DFT results

C5H8O3 in C2/c, #15 was studied in r²SCAN with spin–orbit coupling, where its hole-band spin splitting equals 0.00 meV, its valence-band spin-splitting coefficient α equals 0.00 eV Å, its magnitude of the conduction-band spin splitting equals 0.00 meV and its conduction-band spin-splitting coefficient α equals 0.00 eV Å.

Y2PdCuGa4 in Amm2, #38 was studied in r2SCAN meta-GGA, where its shear modulus equals 60.7 GPa, its elastic modulus equals 152 GPa, its Poisson's ratio equals 0.25, its crystallographic density Dx equals 7.26 g/cm3, its incompressibility K equals 101 GPa and its universal elastic anisotropy index equals 0.34.

Hf4Ni3Rh in Pmm2, #25 was studied in r2SCAN meta-GGA, where its L* (CIELAB colour) equals 78, its CIELAB a* equals 0.00, its b* equals 5 and its CIELAB chroma C* equals 5.

La2Ru5Ga9 in I4/mmm was studied in r2SCAN meta-GGA, where its ε″ (interband, 3 eV) equals 14 and its ε″ (interband, 5 eV) equals 12.

Y5In2Ge2 in Cmce, #64 was studied in r2SCAN meta-GGA, where its ρλ product along the least favorable axis equals 36.1 ×10⁻¹⁶ Ω m².

Within r2SCAN meta-GGA, Ta3W in Immm, #71 is found to have an average Bader volume of Ta of 16.6 Å3 and an average Bader volume of W of 19.9 Å3.

Within r²SCAN+rVV10, RbFeCrTe3 in P21/m is found to have an unsigned on-site spin magnetic moment (Fe, w/ SOC) of 3.25 μB, an unsigned on-site spin magnetic moment (Cr, w/ SOC) of 3.13 μB, an unsigned on-site spin magnetic moment (Te, w/ SOC) of 0.14 μB and a total spin moment M_spin with spin–orbit coupling (SOC) of 0.79 μB per formula unit.

Within r2SCAN meta-GGA, Sr2AgIn in Fm-3m, #225 is found to have a L* (CIELAB colour) of 75, a CIELAB a* of -6, a b* of -6 and a CIELAB chroma C* of 8.

Within r²SCAN+rVV10, Ni2AsTe2 in P6_3/mmc, #194 is found to have an absorption cross section per unit volume of a small sphere in water from 400 to 700 nm of 17 μm²/μm³ and an absorption cross section per unit volume of a small sphere in water from 700 to 1350 nm of 4.1 μm²/μm³.

Nb2V3Fe in P6_3/mmc, #194 was studied in r2SCAN meta-GGA, where its real part of the relative permittivity at 633 nm equals 3.3 and its imaginary part of the dielectric function at 633 nm equals 37.

Sc6PtAg5 in Immm, #71 was studied in r2SCAN meta-GGA, where its formation energy from the elements equals -0.46 eV/atom.

LiRaP in Pnma, #62 was studied in r²SCAN+rVV10, where its Vzz(P) equals 2.23 ×10²¹ V/m² and its P quadrupolar asymmetry parameter ηQ equals 0.20.

Within r2SCAN meta-GGA, MoAl3 in C2/m, #12 is found to have a 4d orbital population per Mo atom (occupied states) of 5.8, a mean energy of the filled molybdenum 4d states measured from the Fermi level of -2.21 eV, a 3p orbital population per Al atom (occupied states) of 2.1 and a mean energy of the filled aluminum 3p states measured from the Fermi level of -4.03 eV.

FrRa2Co2F9 in R3m, #160 was studied in r²SCAN+U, where its valence-band hole effective mass within the ab plane equals 41 m_e.

Within r2SCAN meta-GGA, NiPS in Pca2_1, #29 is found to have a ρλ product along the least favorable axis of 60.8 ×10⁻¹⁶ Ω m².

Rh5Ir4Pt in P4/mmm was studied in r2SCAN meta-GGA, where its ε″ (interband, 3 eV) equals 16 and its ε″ (interband, 5 eV) equals 4.0.

LaPdAl3 in I4mm, #107 was studied in r2SCAN meta-GGA, where its 3p orbital population per Al atom (occupied states) equals 2.1 and its mean energy of the filled aluminum 3p states measured from the Fermi level equals -2.77 eV.

Ca2NiSi in Amm2, #38 was studied in r2SCAN meta-GGA, where its plasma energy equals 2.71 eV, its vF,rms equals 4.17 ×10⁵ m/s, its electrical resistivity times electron MFP equals 29.8 ×10⁻¹⁶ Ω m², its lowest free-carrier plasma energy equals 1.47 eV, its maximum plasma frequency equals 4.07 eV and its ρλ along the most favorable axis equals 13.8 ×10⁻¹⁶ Ω m².

La3Mg3Pt2Au in P-62m, #189 was studied in r2SCAN meta-GGA, where its 5d orbital population per Au atom (occupied states) equals 9.7 and its mean energy of the filled gold 5d states measured from the Fermi level equals -5.15 eV.

Within r2SCAN meta-GGA, Ag2SnF7 in C2/c, #15 is found to have a net magnetic moment μ of 0.10 μB per atom.

Th2Zn17-type Y2Fe17 was studied in r2SCAN meta-GGA, where its plasma energy equals 3.29 eV, its vF,rms equals 3.33 ×10⁵ m/s, its electrical resistivity times electron MFP equals 21.7 ×10⁻¹⁶ Ω m², its lowest free-carrier plasma energy equals 3.26 eV, its maximum plasma frequency equals 3.33 eV and its ρλ along the most favorable axis equals 19.1 ×10⁻¹⁶ Ω m².

Within r2SCAN meta-GGA, ScPd3In2 in P-3m1 is found to have a shear modulus of 36.8 GPa, an elastic modulus of 101 GPa, a Poisson's ratio of 0.37, a crystallographic density Dx of 9.43 g/cm3, an incompressibility K of 132 GPa and a universal elastic anisotropy index of 2.6.

Within r²SCAN+rVV10, Cs4OBrF in P21/m is found to have a formation energy from the elements of -1.88 eV/atom.

Within r2SCAN meta-GGA, Ti5Co4Pt in P4/mmm, #123 is found to have a net magnetic moment μ of 0.00 μB per atom.

Within r2SCAN meta-GGA, Na4Zn2GeSi in Amm2 is found to have an ε″ (interband, 3 eV) of 16 and an ε″ (interband, 5 eV) of 4.9.

Cs4SnCl6 in R-3c, #167 was studied in r²SCAN+rVV10, where its mean net atomic charge of Cs from Bader analysis equals 0.86 e, its mean net atomic charge of Sn from Bader analysis equals 1.29 e and its mean net atomic charge of Cl from Bader analysis equals -0.79 e.

EuPdPt in Imma, #74 was studied in r2SCAN meta-GGA, where its spontaneous magnetization equals 1.41 T and its spin polarisation at the Fermi level equals 56 %.

Within r2SCAN meta-GGA, BaIrCu2 in R3m, #160 is found to have a 5p orbital population per Ba atom (occupied states) of 6.0, a mean energy of the filled barium 5p states measured from the Fermi level of -13.83 eV, a 5d orbital population per Ir atom (occupied states) of 8.5, a mean energy of the filled iridium 5d states measured from the Fermi level of -2.28 eV, a 3d orbital population per Cu atom (occupied states) of 9.7 and a mean energy of the filled copper 3d states measured from the Fermi level of -3.01 eV.

ScMoGe in P4/nmm, #129 was studied in r2SCAN meta-GGA, where its ħω_p (intraband, unscreened) equals 4.13 eV, its lowest unscreened intraband plasma energy over electric-field directions equals 3.32 eV, its energy of the lowest plasmon mode equals 18.17 eV, its −ε1/ε2 at 633 nm equals 0.12, its solar absorptance of an opaque sample equals 41 % and its light transmittance τv of a 10 nm layer equals 23 %.

Within HSE06 hybrid DFT, Li2V2O5F2 in Cc, #9 is found to have a calculated min. direct gap of 3.53 eV and a calculated Eg (with SOC) of 3.52 eV.

Within r2SCAN meta-GGA, BaPdZn2 in R-3m, #166 is found to have an ε″ (interband, 3 eV) of 6.8 and an ε″ (interband, 5 eV) of 4.1.

CaLaPdGe2 in C2/m was studied in r2SCAN meta-GGA, where its ħω_p (intraband, unscreened) equals 2.64 eV, its lowest unscreened intraband plasma energy over electric-field directions equals 1.89 eV, its energy of the lowest plasmon mode equals 13.03 eV, its solar absorptance of an opaque sample equals 53 %, its light transmittance τv of a 10 nm layer equals 34 % and its hyperbolic window width equals 0.00 eV.